DFT results

## LiCdInSe3 (space group Cm), (010) surface, 10.5 Å film
DFT (r2SCAN) results
computed lowest direct band-gap energy E_dir: 2.067 eV

## rhombohedral In4GaAl2As7 (space group R3m), point defect Al_In⁰ (site 4 of 4), 42-atom cell, chemical potentials of the pure elements
AM05 results
remark: doubtful: it includes the strain energy of another functional's geometry
E_f: -0.45 eV

## orthorhombic Zr2AgAuZn4 (space group Amm2)
DFT (r2SCAN) results
DOS within ~0.4 eV of E_F: 0.456 states/eV per atom
formation energy referenced to the Cmcm phases of ZrAuZn2 and ZrAgZn2: 2.599 meV atom⁻¹

## rhombohedral Au4Zn(0001) slab (space group R-3m), 11.4-Å-thick slab
r2SCAN+D4 results
DOS within ~0.2 eV of E_F: 0.257 states/eV per atom

## BaLaNi2As2 (space group P-3m1), (11-20) surface, 4.1 Å film
DFT-PBEsol results
vacuum work function: 3.50 eV

## Pd8Al2Sb (space group C2/m)
r2SCAN+SOC results
DOS within ~0.4 eV of E_F: 0.386 states/eV per atom

## monoclinic BaLaAgS3 (space group C2/m), point defect V_Ag⁰, 36 atoms per supercell
hybrid DFT (HSE06) results
remark: doubtful: the k-mesh, or the interpolation on it, may be too coarse
computed largest energy gap near the Fermi level: 1.972 eV

## tetragonal Cs2HgF4 (space group I4/mmm)
hybrid DFT (HSE06) results
volume: 22.9 Å3/atom

## tetragonal Ti2TaMo3(110) slab (space group P4mm), 8.9-Å-thick slab
DFT (r2SCAN) results
DOS within ~0.2 eV of E_F: 0.933 states/eV per atom

## rhombohedral SnInSbTe4 (space group R3m), isolated sheet, thickness 1 layer
rev-vdW-DF2 results
ΔH_f: -0.17 eV atom⁻¹

## tetragonal YNi2Al2(100) slab (space group I4/mmm), 7.9-Å-thick slab
vdW-DF3-opt1 results
vacuum work function: 4.17 eV

## Rh2Pt (space group Pnma), (100) surface, 5.4 Å film
hybrid DFT (HSE06) results
computed bandgap energy: 0.00 eV

## hexagonal GeSb4Te7 (space group P-3m1), point defect Mn_Ge, 1 in every 4 substituted
Hartree-Fock results
net μ_spin per cell: 5 μB
maximum local spin moment: 4.729 μB

## tetragonal Pb4Se3Te (space group I4/mmm), point defect Se_Te⁰, 32-atom cell, chemical potentials of the pure elements
hybrid DFT (HSE06) results
remark: doubtful: it includes the strain energy of another functional's geometry
E_f: -0.44 eV

## monoclinic Cu2HgGeS3Se (space group Cm)
DFT (r2SCAN) results
volume: 20.7 Å3/atom

## MgScGa (space group P31m), neutral Ga vacancy (next to 6 Mg and 3 Sc), 27-atom cell, from the pure elements
SCAN results
remark: doubtful: it includes the strain energy of another functional's geometry
E_f: 1.99 eV